Computed values

Task: estimate the r2SCAN meta-GGA result for I incorporated on the Te sublattice (I(Te)) (site 1 of 2) in MgCu2SiSTe3 (space group Cm) (1/12 substitution).
Answer: substitution energy E_sub 0.77 eV

Task: estimate the r2SCAN meta-GGA result for Nb incorporated on the Mo sublattice (Nb(Mo)) in beta-molybdenum digermanide (1/9 substitution).
Answer: DOS within ~0.4 eV of EF 0.252 states/eV per atom

Task: estimate the HSE06 hybrid DFT result for a (001)-oriented surface of cobalt metagermanate (CoGeO3) (space group C2/c) (9.9 Å thick film).
Answer: largest single-site spin moment (m_max) 2.704 μB

Task: estimate the DFT (PBEsol) result for S substituting for O (4-fold site) in NaBiZr2O6 (space group R3) (1 in 18).
Answer: substitution energy E_sub 2.84 eV

Task: estimate the r2SCAN meta-GGA result for a neutral Zr antisite on the Ti site (Zr(Ti)) (site 5 of 5) in Zr2Ti6Si7Ge (space group Cm) (cell size N_atoms = 32).
Answer: DOS within ~0.4 eV of EF 0.356 states/eV per atom

Task: estimate the r2SCAN meta-GGA result for K incorporated on the Sr sublattice (K(Sr)) (8-fold site) in Sr2B2S5 (space group P1) (1/8 substitution).
Answer: substitution energy E_sub 3.53 eV

Task: estimate the r2SCAN meta-GGA result for La6PdPt3Ge4 (space group C2).
Answer: atomic volume 25.5 A^3/atom

Task: estimate the HSE03 result for the (100) RuCo2CuAl4 surface (space group I4/mmm) (7.9 Å thick film) (remark: doubtful).
Answer: workfunction 4.88 eV

Task: estimate the MACE-MPA-0 (machine-learned potential) result for the (110) RuPt surface (space group P4/nmm) (3.8 Å thick film).
Answer: surface energy per unit area 2.40 J m⁻²

Q: What does r2SCAN meta-GGA give for the (010) PtPdTe2Se2 surface (space group P21/c) (9.8 Å thick film)?
A: The average nearest-neighbour interatomic distance is 2.580 Å, the height difference between the highest and lowest nuclei in the film is 8.328 Å and the separation of the closest pair of atoms is 2.501 Å.

Q: What does TM give for Ti4N (space group Cmmm)?
A: The DOS within ~0.4 eV of EF is 0.842 states/eV per atom.

Task: estimate the DFT (PBEsol) result for a neutral Fe monovacancy (V(Fe)) (site 6 of 6) in Fe6CoPtNi4 (space group Cm) (vs. pure elements, 36 atoms/cell).
Answer: defect formation enthalpy ΔHf 1.98 eV

Task: estimate the HSE06 hybrid DFT result for the (10-10) ScAg2InO4 surface (space group P-3m1) (5.6 Å thick film).
Answer: calculated minimum direct band gap 3.065 eV

Task: estimate the r²SCAN+rVV10 result for Ni2PtAgCu4 (space group Pmm2).
Answer: formation energy per atom 0.04 eV/atom

Q: What does DFT (PBEsol) give for Si incorporated on the Al sublattice (Si(Al)) in YSc2AlO6 (space group R3) (1/4 substitution)?
A: The substitution energy E_sub is 3.05 eV.

Q: What does r2SCAN meta-GGA give for Pb incorporated on the Ag sublattice (Pb(Ag)) (5-fold site) in disilver hydrogen phosphate (Ag2HPO4) (space group P3112) (1/6 substitution)?
A: The substitution energy E_sub is -0.68 eV.

Q: What does AM05 give for D019 Mn3Ga (space group P63/mmc) (remark: not the ground state)?
A: The DOS within ~0.4 eV of EF is 1.201 states/eV per atom, the spin polarisation near the Fermi level is -12.04 % and the largest single-site spin moment (m_max) is 3.046 μB.
When it is measured, the ordered moment is 2.4 μB (D0_19, for Mn).

Task: estimate the AM05 result for the (100) Au3Ag8 surface (space group C2/m) (4.4 Å thick film) (remark: doubtful: it includes the strain energy of another functional's geometry).
Answer: surface energy per unit area 1.35 J m⁻²

Task: estimate the r2SCAN meta-GGA result for Sc3Mn2IrSn2Ge (space group Pm).
Answer: calculated band-gap energy 0.00 eV

Q: What does DFT (PBEsol) give for the (0001) Sr4Pt2Au surface (space group R-3m) (8.5 Å thick film)?
A: The workfunction is 2.54 eV.

Q: What does DFT (PBEsol) give for a (10-10) surface slab of Sr3PdSn3Bi2 (~14 Å thick, indexed on the ordered crystal's axes, outermost Sr replaced by Ca)?
A: The average nearest-neighbour interatomic distance is 2.998 Å, the geometric thickness (center to center of the outermost atoms) is 11.99 Å and the distance from a substituted site to the nearest host atom in the film is 2.920 Å.

Task: estimate the r2SCAN meta-GGA result for Fe2Ge (space group I4/mmm).
Answer: unit-cell edge length a 3.132 Å, c 7.768 Å, crystallographic density Dx 8.031 g/cm^3, average nearest-neighbour interatomic distance 2.548 Å and separation of the closest pair of atoms 2.541 Å

Task: estimate the BLYP result for a neutral Mg monovacancy (V(Mg)) in Ba2MgSeO6 (space group Fm-3m) (vs. pure elements, 40 atoms/cell) (remark: doubtful: it includes the strain energy of another functional's geometry).
Answer: defect formation enthalpy ΔHf 6.52 eV

Q: What does CAM-B3LYP give for N incorporated on the O sublattice (N(O)) (site 1 of 3) in SrRuP2O8 (space group C2/m) (doped with 12.5% nitrogen)?
A: The calculated gap between the highest occupied and lowest unoccupied levels is 5.285 eV, the net spin magnetic moment per cell is 1 μB and the largest single-site spin moment (m_max) is 0.640 μB.

Task: estimate the BLYP result for the (001) YGaF6 surface (space group Fm-3m) (4.1 Å thick film).
Answer: calculated minimum direct band gap 4.106 eV

Q: What does SevenNet-l3i5 (machine-learned potential) give for InGaCuO4 (space group Cm)?
A: The atomic volume is 12.0 A^3/atom.

Task: estimate the r2SCAN meta-GGA result for Pd incorporated on the Rh sublattice (Pd(Rh)) in Ir4Rh (space group C2/m) (1/6 substitution).
Answer: unit-cell edge length a 8.583 Å, lattice constant b 3.836 Å, c 6.068 Å, average distance from the dopant site to its 12 nearest neighbors 2.733 Å and volumetric strain based on volume per atom 0.240 %

Task: estimate the DFT (PBEsol) result for Pd2AuZn (space group P4/mmm).
Answer: DOS within ~0.4 eV of EF 0.581 states/eV per atom, polycrystalline shear modulus in the Voigt-Reuss-Hill approximation 36.78 GPa, Hill Young's modulus EH 103.1 GPa, C11 213.9 GPa, C12 130.4 GPa and C13 174.7 GPa

Q: What does r²SCAN+SOC give for a neutral Sc antisite on the Se site (Sc(Se)) (next to 1 Ca and 5 Sc) in CaScSe2 (space group P4/nmm) (cell size N_atoms = 32)?
A: The DOS within ~0.4 eV of EF is 0.453 states/eV per atom.

Q: What does rVV10 give for a 2D sheet of AgP2VS6 (space group P2/c) (2L) (remark: not the ground state)?
A: The magnetic moment per atom is 0.20 μ_B/atom.

Task: estimate the HISS result for the (11-20) Zr6AlO surface (space group R-3) (12.5 Å thick film) (remark: doubtful: it includes the strain energy of another functional's geometry).
Answer: surface energy per unit area 2.19 J m⁻²

Task: estimate the HSE03 result for a 2D sheet of NiTa2F12 (space group P-1) (layer count 1).
Answer: largest single-site spin moment (m_max) 1.809 μB